Simulation summary

PdSiSe3 (C2/m) by r2SCAN+rVV10 => elastic stiffness C11 33.3 GPa, elastic stiffness C12 10.3 GPa, elastic stiffness C13 13.1 GPa, elastic stiffness C22 129 GPa, elastic stiffness C23 16.7 GPa, elastic stiffness C33 28.5 GPa
ZnWO4 (C2/c) by r2SCAN+rVV10 => elastic stiffness C44 31.7 GPa, elastic stiffness C55 68.3 GPa, elastic stiffness C66 30.2 GPa, elastic stiffness C15 -6.6 GPa, elastic stiffness C25 5.2 GPa, elastic stiffness C35 -13.2 GPa
PdAu5Bi4 (I4) by DFT-r2SCAN => elastic stiffness C16 13.4 GPa
Bi2MgPtO6 (P21/c) by DFT-r2SCAN => elastic stiffness C44 75.6 GPa, elastic stiffness C55 67.0 GPa, elastic stiffness C66 60.8 GPa, elastic stiffness C15 -11.7 GPa, elastic stiffness C25 -4.1 GPa, elastic stiffness C35 3.6 GPa
Nb2V3Fe (P63/mmc) by DFT-r2SCAN => elastic stiffness C11 296 GPa, elastic stiffness C12 124 GPa, elastic stiffness C13 148 GPa, elastic stiffness C33 267 GPa, elastic stiffness C44 78.5 GPa
Ta4AuSiC2 (P-6m2) by DFT-r2SCAN => elastic stiffness C11 346 GPa, elastic stiffness C12 167 GPa, elastic stiffness C13 175 GPa, elastic stiffness C33 387 GPa, elastic stiffness C44 126 GPa
MgZr6Al (P4/mmm) by DFT-r2SCAN => elastic stiffness C11 140 GPa, elastic stiffness C12 66.3 GPa, elastic stiffness C13 68.1 GPa, elastic stiffness C33 137 GPa, elastic stiffness C44 65.5 GPa, elastic stiffness C66 64.0 GPa
Mn2Ni3IrGa2 (P-4m2) by DFT-r2SCAN => elastic stiffness C11 307 GPa, elastic stiffness C12 59.6 GPa, elastic stiffness C13 166 GPa, elastic stiffness C33 211 GPa, elastic stiffness C44 122 GPa, elastic stiffness C66 13.4 GPa